Computed values

When Ca2ZnNSb in P21/m (-0.5% equibiaxial strain in (100)) is calculated with optB88-vdW, the elastic strain energy is 0.431 meV per atom and the mean in-plane stress (negative in compression) is -0.537 GPa.
We ran CHGNet 0.3.0 (machine-learned potential) on ZnPbTi4N2 in P-6m2 (+1.6% equibiaxial strain in (0001)) and found that its elastic strain energy is 4.509 meV per atom and its mean in-plane stress (negative in compression) is 2.788 GPa.
When LiAgC2 in P-6m2 (+1.5% equibiaxial strain in (0001)) is calculated with MACE-MPA-0 (machine-learned potential), the elastic strain energy is 2.927 meV per atom and the mean in-plane stress (negative in compression) is 1.686 GPa.
When antiperovskite FeCo3N (-1.2% uniaxial strain parallel to [110]) is calculated with DFT-PBEsol, the elastic strain energy is 1.366 meV per atom and the uniaxial stress (tension positive) is -3.630 GPa.